First-principles data

With r²SCAN, we obtain for TiFeAs (P-62m) a highest mode slope of 3.5 cm-1/GPa, a highest mode Gruneisen parameter of 1.78, a least Gruneisen parameter of modes from 50 cm-1 of 1.5 and a bulk modulus of 154 GPa.
With r²SCAN, we obtain for β-Y5Mg24 a highest mode slope of 8.8 cm-1/GPa, a highest mode Gruneisen parameter of 1.26, a least Gruneisen parameter of modes from 50 cm-1 of 1.0 and a bulk modulus of 41 GPa.